First-principles data

According to HSE06, BaAgGa (space group P4/nmm, tetragonal) has a ΔHf of -0.28 eV atom⁻¹.
At the SCAN level, LiTiPdGa (space group F4̄3m, cubic) shows a ΔHf of -0.71 eV atom⁻¹.
According to LDA, MoIr₂CuAl₄ (space group P4mm, tetragonal) (remark: doubtful: it includes the strain energy of another functional's geometry) has a ΔHf of -0.53 eV atom⁻¹.
At the SCAN level, YPdAu₄ (space group R3m, rhombohedral) (remark: doubtful: it includes the strain energy of another functional's geometry) shows a ΔHf of -0.65 eV atom⁻¹.
At the r²SCAN+SOC level, CaTaP₂ (space group R3̄m, rhombohedral) shows a ΔHf of -1.06 eV atom⁻¹.
According to PBEsol, KNaSrSn (space group F4̄3m, cubic) has a ΔHf of -0.30 eV atom⁻¹.
According to LAK, ordered Y₂Se₁.₅S₁.₅ (space group Pmc2₁, orthorhombic) (remark: doubtful: it includes the strain energy of another functional's geometry) has a ΔHf of -2.19 eV atom⁻¹.
According to MACE-MPA-0 (machine-learned potential), ordered SrIrZn₁.₅Cd₀.₅ (space group Pm, monoclinic) has a ΔHf of -0.23 eV atom⁻¹.
According to LDA, FePtP (space group P4/nmm, tetragonal) (remark: doubtful: it includes the strain energy of another functional's geometry) has a ΔHf of -0.51 eV atom⁻¹.
At the HSE06 level, AcGaF6 (space group R-3m) shows a ΔHf of -3.58 eV atom⁻¹.
At the PBEsol level, Ru3Ir (space group Pmm2) shows a ΔHf of -0.05 eV atom⁻¹.
At the AM05 level, Tl₂PbI₃Cl (space group Cm, monoclinic) shows a ΔHf of -0.77 eV atom⁻¹.